Calculated properties

[DFT-r2SCAN] Y2Be2B2O10H4 (P2_1, no. 4): computed band gap = 5.3 eV
[DFT-PBEsol] (101)-oriented Pd3CoS4 surface (P4_2/m, no. 84): work function = 5.3 eV
[DFT-r2SCAN] Ag2Ca2O3 (Cmme, no. 67), no spin: volume = 16 Å³/atom
[r2SCAN+rVV10] GaAg3I4 (P6_3mc, no. 186): net magnetic moment = 0.0 μB/atom
[DFT-r2SCAN] (211)-oriented AlGaNi surface (F-43m, no. 216), no spin: surface energy = 1.4 J/m2
[r2SCAN linear response] ReFeMg2O6 (R3, no. 146): magnon bandwidth by linear response = 161 meV, Curie-Weiss temperature by linear response = 783 K, mean-field Curie temperature by linear response = 783 K, spin-wave stiffness by linear response = 792 meV Å²
[r2SCAN+rVV10] Ti3CSb (Cmcm, no. 63): net magnetic moment = 0.0 μB/atom
[r2SCAN+U] FeO (P2_1/c, no. 14): lead of the best altermagnetic order over the best other = -24.0 meV per magnetic atom